Crystal, Symmetry, System, Functional, Formation energy E_f [eV]
yttrium titanium silicide YTiSi, P4/nmm, "neutral Ti vacancy (VTi), Ti-rich growth conditions", DFT-r2SCAN, 2.71
Pd5Ga3 intermetallic, Pbam, "neutral Pd vacancy (VPd), Pd-rich environment, lattice site 4h, frac. coords 0.19 0.6 0.5", DFT-r2SCAN, 1.30
BaSi4O9, P321, "neutral Ba vacancy, Ba-rich", DFT-r2SCAN, 11.53
filled Re3B-type NPV3, -, "neutral N vacancy (Vac_N), N-rich growth conditions", DFT-r2SCAN, 2.02